DFT results

Formula & Symmetry & Case & Theory & Calculated E$_g$ [eV] \\
\hline
SnPbO$_2$ & P4mm & two-dimensional crystal, 2 layers & HSE06@PBE & 2.1 \\
CdZn$_3$LaNaP$_4$ & Pm & - & HSE06@PBE & 1.2 \\
dibarium stannate (001) & I4/mmm & 6.7 Å film & HSE06@PBE & 3.6 \\
AlGaS$_3$ & R3c & - & DFT-PBE & 1.4 \\